Computed values

CuBaSbSe₃ in P2₁/m, (010) surface, t_film = 8.2 Å / DFT (PBEsol) / electron affinity: 3.32 eV
WTaGe in P31m / optPBE-vdW / density of states within about 0.4 eV of the Fermi level: 0.422 states/eV per atom